Q: What does r2SCAN+SOC give for tetragonal La2Rh2Pd4B (P4/mmm)?
A: The density of states within about 0.4 eV of the Fermi energy is 0.190 states/eV per atom.

Q: What does rMS-RPBEl give for hexagonal Zr6RuTeSe (P-6)?
A: The theoretical band gap Eg is 0.00 eV.

Q: What does r2SCAN give for CuGa2S3I (P1)?
A: The lattice parameter a is 3.740 Å, the unit-cell parameter b is 6.640 Å, the c-axis lattice parameter is 6.709 Å, the mass density is 4.491 g/cm³, the mean distance to the closest neighbouring atom is 2.325 Å and the mean interatomic distance between iodine and its 2 nearest neighbouring atoms is 2.586 Å.

Task: estimate the optPBE-vdW result for the (110) facet of orthorhombic Ag2HgGeS2Se2 (Fmm2) (11.5 Å slab).
Answer: ionization energy 6.12 eV

Task: estimate the PBEsol result for a neutral Zr-on-Bi antisite (site 2 of 2) in CaBi2ZrO6 (R3) (30-atom cell) (remark: doubtful: differences from other cells or methods may come from unequal k-meshes, smearings or other settings).
Answer: largest local spin magnetic moment μ_spin 0.187 μ_B

Task: estimate the HSE06 result for trigonal Sc3AsS2 (P-3m1) (remark: doubtful: it includes the strain energy of another functional's geometry).
Answer: ΔHf -1.90 eV atom⁻¹

Q: What does HSE06 give for Hf substituting for Zr (4-fold site) in Zr3Ge2 (P4/mbm) (1 in 18)?
A: The density of states within about 0.4 eV of the Fermi energy is 0.577 states/eV per atom.

Q: What does PBEsol give for the (001) facet of orthorhombic In2HfO5 (Cmcm) (5.4 Å slab)?
A: The γ_surf is 1.20 J/m2.

Task: estimate the vdW-DF2 result for trigonal Ti6Bi2N (P-3m1) (remark: doubtful: it includes the strain energy of another functional's geometry).
Answer: ΔHf -0.33 eV atom⁻¹

Task: estimate the PBEsol result for the (010) facet of monoclinic Tb2Mo3Si4 (P2_1/c) (10.2 Å slab).
Answer: net magnetization 1.33 Bohr magnetons per atom

Task: estimate the r2SCAN result for orthorhombic Sn2SbSe4 (Fdd2).
Answer: density of states within about 0.4 eV of the Fermi energy 0.308 states/eV per atom

Q: What does PET-OMAD-S (machine-learned potential) give for tetragonal WS2O (P4/mmm)?
A: The bulk modulus is 136 GPa.

Task: estimate the r2SCAN result for tetragonal NiAu8 (I4/mmm) (remark: doubtful: it includes the strain energy of another functional's geometry).
Answer: ΔHf 0.07 eV atom⁻¹

Task: estimate the MS1 result for the (010) facet of monoclinic Y5S6 (C2/m) (17.3 Å slab) (remark: doubtful: it includes the strain energy of another functional's geometry).
Answer: γ_surf 1.38 J/m2

Task: estimate the HSE06 result for tetragonal Rb2PdH2 (I4/mmm).
Answer: theoretical band gap Eg 1.72 eV

Task: estimate the rMS-RPBEl result for a sheet of CrSeBr (P3m1) (2 layers) (remark: doubtful).
Answer: conduction band minimum below the vacuum level 3.87 eV

Q: What does rVV10 give for an isolated sheet of rhombohedral chromium disulfide (CrS2) (R3m) (number of layers: 4)?
A: The harmonic mean of the directional hole effective masses is 1.621 m0.

Q: What does r2SCAN+D3(BJ) give for the (110) surface of Ti4AgAl5 (P4/mmm) (8.0 Å film)?
A: The work function is 4.23 eV.

Task: estimate the PBEsol+DMFT result for L10 CoPt (P4/mmm).
Answer: largest long-lived d-shell local moment in the paramagnetic state 1.414 μ_B and instantaneous d-shell moment (maximum over sites) 1.851 μ_B

Task: estimate the PBEsol result for rhombohedral InGa6P7 (R3) (remark: doubtful: the k-points may have missed a band edge, or a crossing of bands).
Answer: theoretical maximum gap around the Fermi energy 1.525 eV and theoretical energy gap between occupied and unoccupied states 1.525 eV

Q: What does r2SCAN give for tetragonal ordered Mg0.5Zn0.5La2 (P4/mmm)?
A: The lattice parameter a is 3.922 Å and the c-axis lattice parameter is 12.24 Å.

Q: What does HSE06 give for Ca incorporated on the K sublattice (CaK) in a sheet of KOsOCl4 (sublattice concentration 1/4) (remark: doubtful)?
A: The total spin moment ms of the cell is 0.973 μ_B.

Task: estimate the vdW-DF-C09 result for the (010) facet of orthorhombic Fe2HfSi2 (Pbcm) (10.4 Å slab) (remark: doubtful).
Answer: net magnetization 0.18 Bohr magnetons per atom

Task: estimate the HSE06 result for a neutral P vacancy defect (VP) in a sheet of silicon phosphide (SiP) (supercell size: 64 atoms, chemical potential limit: P-rich) (remark: doubtful: it includes the strain energy of another functional's geometry).
Answer: E_form 3.39 eV

Q: What does HSE06 give for the (110) facet of tetragonal Fe5Al4Si (P4/mmm) (4.0 Å slab)?
A: The net magnetization is 1.34 Bohr magnetons per atom.

Q: What does HSE06+D3(BJ) give for monoclinic Nb3Te5Se (Cm)?
A: The volume is 23.6 Å³ per atom.

Task: estimate the r2SCAN result for a (010)-oriented film of La5FeAg2 (with a thickness of about 12 Å, orientation given in the ordered crystal's own axes).
Answer: work function 3.01 eV

Q: What does PBEsol give for In substituting for Mg (site 1 of 2) in high-pressure clinoenstatite (MgSiO3) (C2/c) (1 in 12) (remark: doubtful: the moment doesn't fit the electron count, so bands are partly filled on this k-mesh)?
A: The total spin moment ms of the cell is 0.889 μ_B and the largest local spin magnetic moment μ_spin is 0.194 μ_B.

Q: What does AM05 give for monoclinic Ta3V2S8 (C2/m)?
A: The density of states within about 0.4 eV of the Fermi energy is 0.723 states/eV per atom, the spin polarization P close to the Fermi level is 17.77 % and the largest local spin magnetic moment μ_spin is 1.464 μ_B.

Q: What does SevenNet-0 (machine-learned potential) give for tetragonal Fe6Co3Pt2Ni (P4mm)?
A: The elastic stiffness constant C44 is 80.34 GPa and the Poisson's ratio νH in the Hill approximation is 0.304.

Q: What does HSE06 give for monoclinic CoAu5InSn (Pm) (remark: doubtful: it includes the strain energy of another functional's geometry)?
A: The alloy formation enthalpy from the Pm parent compounds CoAu5In2 and CoAu5Sn2 is -20.88 meV atom⁻¹.

Task: estimate the SevenNet-l3i5 (machine-learned potential) result for Li incorporated on the Pd sublattice (LiPd) in pyrite-type palladium diselenide (sublattice concentration 1/8).
Answer: substitutional energy -1.29 eV